## wolframite-type scandium orthotantalate, Re-for-Ta substitution (Re_{Ta}), 1-in-4 replacement
r2SCAN+D3(BJ)-ATM results
substitutional energy: 5.95 eV

## Na2PdH4 (I4/mmm), Fe-for-Pd substitution (Fe_{Pd}), 1-in-4 replacement
MS0 results
remark: doubtful: it includes the strain energy of another functional's geometry
substitutional energy: 2.43 eV

## Hf3ZrSe6Te2 (P2/m), neutral antisite Hf on the Te sublattice (Hf_{Te}), 24-atom cell, chemical potentials of the pure elements
rev-vdW-DF2 results
remark: doubtful: it includes the strain energy of another functional's geometry
formation enthalpy: 3.10 eV

## WPd12In3 (P4/mmm), neutral In-on-Pd antisite (site 1 of 5), 32-atom cell
DFT (r2SCAN) results
DOS within ~0.4 eV of E_F: 0.494 states/eV per atom

## Sc3Al3N2O6 (C2/m), Mn-for-Sc substitution (Mn_{Sc}) (4-fold site), 1-in-6 replacement
r2SCANh results
computed widest gap in the density of states around E_F: 1.957 eV
computed occupied-unoccupied gap: 1.674 eV
cell spin magnetic moment: 4 Bohr magnetons
largest local magnetic moment (spin contribution): 3.883 Bohr magnetons

## CrNi5 (P-62m)
DFT (r2SCAN) results
length of lattice vector a: 4.306 Å
unit-cell parameter c: 4.073 Å

## Co3AgCu3 (R3m), (11-20) surface, 3.8-Å-thick slab
DFT (LDA) results
remark: doubtful
spin polarization ratio near the Fermi energy: -65.63 %

## BaPt2InSn (P21/m), (010) surface, 7.0-Å-thick slab
DFT (r2SCAN) results
E_surf: 0.80 J/m2

## L12 trinickel silicide, Ti-for-Ni substitution (Ti_{Ni}), 1-in-24 replacement
DFT (r2SCAN) results
DOS within ~0.4 eV of E_F: 0.573 states/eV per atom

## CaCoNiGe2 (I-4m2), Fe substituting for Co, 1 in 5
PBEsol+DMFT results
largest lasting magnetic moment of any d shell in the paramagnetic regime: 0.705 Bohr magnetons
highest instantaneous on-site magnetic moment of the d electrons: 1.871 Bohr magnetons

## germanium ditelluride (C2/c), (001) surface, 14.4-Å-thick slab
AM05 results
remark: doubtful: it includes the strain energy of another functional's geometry
E_surf: 0.32 J/m2

## Rb2TiBr2Cl4 (I4/mmm)
DFT (PBEsol) results
aggregate shear-wave velocity V_S: 1.458 km s⁻¹
Debye characteristic temperature from elastic data: 158.6 K

## alpha-ditantalum carbide (P-3m1)
DFT (r2SCAN) results
DOS within ~0.4 eV of E_F: 0.245 states/eV per atom

## tantalum monocarbide (P63/mmc), neutral missing C atom (v_{C}), 36-atom simulation cell, Ta-rich chemical potentials
DFT (r2SCAN) results
formation enthalpy: 1.56 eV

## AgCrO3F (C2/m), sheet, number of layers: 1
r2SCAN+D3(BJ) results
valence band maximum below the vacuum level: 7.05 eV

## HfZrS3Se (C2/m)
MACE-MPA-0+D3(BJ) (machine-learned potential) results
bulk elastic modulus: 45 GPa